* Y2Au3Zn6 (space group P-62m): r²SCAN L* 88, color coordinate a* 1, b* coordinate in CIELAB colour space 6, chroma C* 7
* Ni3CuC (space group Pm-3m): r²SCAN L* 80, color coordinate a* -10, b* coordinate in CIELAB colour space 14, chroma C* 17
* Ba2Mg5Zn12 (space group R-3m): r²SCAN L* 88, color coordinate a* 0.00, b* coordinate in CIELAB colour space 2, chroma C* 2
* YbCo2Si2 (space group I4/mmm): r²SCAN L* 73, color coordinate a* 8, b* coordinate in CIELAB colour space 6, chroma C* 10
* SrYPt4Si4 (space group P4mm): r²SCAN L* 77, color coordinate a* -2, b* coordinate in CIELAB colour space 18, chroma C* 18
* HfPtSi (space group Pnma): r²SCAN L* 77, color coordinate a* 1, b* coordinate in CIELAB colour space 5, chroma C* 6
* Ho2Sb5 (space group P21/m): r2SCAN+rVV10 L* 78, color coordinate a* 0.00, b* coordinate in CIELAB colour space 0.00, chroma C* 0.00
* TaV2Ga (space group P4/mmm): r²SCAN L* 80, color coordinate a* -3, b* coordinate in CIELAB colour space 10, chroma C* 10